Compound & Symmetry & System & Method & Remark & Defect formation energy [eV] \\
\hline
HfZr2TiO8 & I-4 & neutral Hf vacancy, 48-atom cell, from the pure elements & r2SCAN+D3(BJ)-ATM & - & 17.41 \\
Hf2Ta3C5 & #12 & neutral H at an interstitial site, 30-atom cell, from the pure elements & DFT-r2SCAN & - & 1.30 \\
WMoTe4 & #187 & neutral missing W atom, 24-atom cell, from the pure elements & DFT-PBEsol & doubtful: it includes the strain energy of another functional's geometry & 2.60 \\
In2Al3As5 & #8 & neutral missing Al atom (site 1 of 3), 30-atom cell, from the pure elements & DFT-PBEsol & doubtful & 3.01 \\
Ga3Al2As4Sb & R3m & neutral Al vacancy (next to 4 As), 30-atom cell, from the pure elements & DFT-PBEsol & - & 3.54 \\
Ta2AgCu3 & #156 & neutral antisite Ag on the Ta sublattice (next to 6 Cu and 6 Ta), 24-atom cell, from the pure elements & DFT-r2SCAN & - & 0.64 \\
Ti2VPt & #225 & neutral missing vanadium atom, 32-atom cell, from the pure elements & DFT-PBEsol & - & 0.58 \\
HfZrMo4 & #216 & neutral missing Zr atom, 24-atom cell, from the pure elements & DFT-PBE & doubtful: it includes the strain energy of another functional's geometry & 5.25 \\
B3 aluminium arsenide & - & neutral antisite As on the Al sublattice, 54-atom cell, As-rich & MACE-MPA-0 (machine-learned potential) & - & 0.80 \\
CdZn3O4 & #156 & neutral Zn self-interstitial, 32-atom cell, from the pure elements & DFT-PBEsol & - & 1.45 \\
PtPdTe2Se2 & Pm & neutral Pt vacancy, 24-atom cell, from the pure elements & MACE-MPA-0 (machine-learned potential) & - & 1.71 \\
Pb2SnTiO6 & #99 & neutral Li at an interstitial site, 30-atom cell, from the pure elements & DFT-PBEsol & - & 0.02 \\